We ran RPBE on rescaled r2SCAN geometries on interstitial P in MoN (space group Pnma) (P takes a site of N and pushes that atom out, under 1 bar each of PH3 and H2, if no compound forms) (remark: not checked against measurements; the defect's cell may have distorted, which slightly raises its energy; the small cell strains the interstitial, raising its energy) and found that its common logarithm of the equilibrium P-to-host atom ratio in solid solution at 100 °C is -57.7, its common logarithm of the equilibrium P-to-host atom ratio in solid solution at 400 °C is -31.9 and its common logarithm of the equilibrium P-to-host atom ratio in solid solution at 800 °C is -19.7. We ran RPBE on rescaled r2SCAN geometries on a P interstitial (P_i) in Al3Ni2 (space group P-3m1, no. 164) (P_Al plus the kicked-out Al atom, p_P2 = 1 bar, competing compounds not considered) (remark: not checked against measurements) and found that its common logarithm of the equilibrium P-to-host atom ratio in solid solution at 100 °C is -9.1, its common logarithm of the equilibrium P-to-host atom ratio in solid solution at 400 °C is -7.1 and its common logarithm of the equilibrium P-to-host atom ratio in solid solution at 800 °C is -6.0. When a P interstitial (P_i) in titanium (Ti) (space group P63/mmc, no. 194) (in 1 bar PH3 + 1 bar H2, provided no compound precipitates) is calculated with r2SCAN+rVV10 on rescaled r2SCAN geometries (remark: not checked against measurements; beyond the dilute limit, so only a formal value), the common logarithm of the equilibrium P-to-host atom ratio in solid solution at 100 °C is 18.8, the common logarithm of the equilibrium P-to-host atom ratio in solid solution at 400 °C is 10.6 and the common logarithm of the equilibrium P-to-host atom ratio in solid solution at 800 °C is 7.0. We ran RPBE on rescaled r2SCAN geometries on a P interstitial (P_i) in platinum (Pt) (space group Fm-3m, no. 225) (P_P2 = 1 bar, solid solution only, compounds not considered) (remark: not checked against measurements; run without spin, though r2SCAN would give the crystal moments) and found that its common logarithm of the equilibrium P-to-host atom ratio in solid solution at 100 °C is -2.4, its common logarithm of the equilibrium P-to-host atom ratio in solid solution at 400 °C is -3.6 and its common logarithm of the equilibrium P-to-host atom ratio in solid solution at 800 °C is -4.1.